First-principles data

r2SCAN+rVV10 run on SiO2 (amorphous, free surface OH: 1.4 nm⁻²), etch step (*O)3Si(OH) + HCl(g) → (*O)2SiCl(OH) + *OH (HCl breaking the Si-O back bond), at the Si that starts bonded to O at 1.62, O at 1.64, O at 1.64 and O at 1.66 Å, whose 1.66 Å bond breaks, 1.45 nm² cell (remark: one patch of a glass that a learned potential made; one site of one small amorphous model; other bonds change too; the surface is metastable, as it has a lower form; charges from the smooth valence density) finished: Bader charge on the reacting Si in the TS = 3.14 e, Bader charge on the reacting O in the TS = -1.52 e, Bader charge on the reacting Cl in the TS = -0.70 e, Bader charge on the reacting H in the TS = 0.66 e
r2SCAN+rVV10 run on non-crystalline Si3N4 with 4.3 surface NH2 and 4.3 surface NH per square nanometer, reaction [C2H3O2]* + HfCp2Cl2 → Cl* + [C2H3O2]Hf(C5H5)2Cl (HfCp2Cl2 = dichlorobis(cyclopentadienyl)hafnium) at a full inhibitor layer of acetic acid (bound by AcOH + NH2* → C2H3O2* + NH3; 4.3 per nm²), less one molecule per cell,, 1.16 nm² cell (remark: one patch of a glass that a learned potential made; the slab has a lower form) finished: Bader charge on the reacting Si atom in the transition state = 3.07 e, Bader charge on the reacting O atom in the transition state = -1.30 e, Bader charge on the reacting Hf atom in the transition state = 2.26 e, Bader charge on the reacting Cl atom in the transition state = -0.70 e